First-principles data

- orthorhombic YGe₃(021) surface (space group Cmcm): DFT (r2SCAN) surface energy 0.86 J/m²
- Mg2Cd3S5 (space group I-4m2): hybrid DFT (HSE06) computed least direct gap 2.92 eV, computed band gap with spin-orbit coupling 2.90 eV
- Cs4Sb2O5 (space group Cm): HSE06+D3 net moment 0.00 μB per atom
- monoclinic CaB₂N₂H₁₀ (space group C2): r2SCAN+rVV10 depth of the self-trapped hole's level 2.19 eV, hole self-trapping energy 0.793 eV